Au6GeBi2 (space group P-3m1), (0001) surface, 5.8 Å film | LDA (remark: doubtful: it includes the strain energy of another functional's geometry) | surface energy: 0.8 J/m2
CaF2 (space group Fm-3m), (311) surface, thickness t = 11.4 Å | HSE06 | surface energy: 1.0 J/m2; vs lab value: CaF2 (Fm-3m): surface energy 0.45 J/m² (experimental)